Simulation summary

Within GGA-PBEsol, Co3Rh2Ru (space group P3m1) is found to have a near-Fermi-level density of states (DOS, window half-width ≈ 0.4 eV) of 1.196 states/eV per atom, a spin polarization P close to the Fermi level of -15.14 % and a largest atomic spin magnetic moment of 1.821 μB. Within PET-OMat-S (machine-learned potential), NbZrHfN3 (space group Imm2) is found to have a VRH shear modulus G of 120.5 GPa, an aggregate Young's modulus Y (VRH) of 312.8 GPa, a ν_VRH of 0.298, an aggregate compressional wave velocity V_P of 6.586 km/s, a speed of sound (shear waves, polycrystal) of 3.536 km/s and an elastic Debye temperature θ_D of 519.0 K. Within PBEsol+D3(BJ), a 2D form of 4H-CdI2 (3-layer slab) is found to have an EA of 4.06 eV. A (110)-oriented surface of AlSb (space group F-43m) (8.8 Å slab) was studied in HSE06@PBE, where its EA equals 3.84 eV. When the (110) surface of AlSb (F-43m) is measured, the electron affinity is 3.65 eV (single crystal, (110) face, photoelectric threshold minus gap).